Compound & Space group & Case & Functional & Remark & Energy of formation [eV/atom] \\
\hline
HfTiS4 & P21212 & - & SevenNet-l3i5 (machine-learned potential) & - & -1.30 \\
CHfN$_2$Ti$_2$ & I4/mmm, #139 & - & LDA & doubtful: it includes the strain energy of another functional's geometry & -1.71 \\
ordered AgGaSe$_{1.5}$S$_{0.5}$ & C2, #5 & - & rSCAN & doubtful: it includes the strain energy of another functional's geometry & -0.56 \\
ordered LiFeP$_{0.5}$As$_{0.5}$ & P4mm, #99 & - & GGA-PBEsol & - & -0.58 \\
Al$_2$AsGaP$_2$ & Imm2, #44 & - & PET-MAD-S 1.6 (machine-learned potential) & - & -0.63 \\
AuInSe$_2$ & R3m, #160 & ultrathin sheet, 1 layer & LDA & doubtful: it includes the strain energy of another functional's geometry & -0.14 \\
BaO$_9$Sr$_2$Ti$_3$ & P$\bar{3}$m1, #164 & - & GGA-PBEsol & - & -3.25 \\
ordered Hg$_{0.5}$Zn$_{0.5}$Te & R3m, #160 & - & r²SCAN & - & -0.36 \\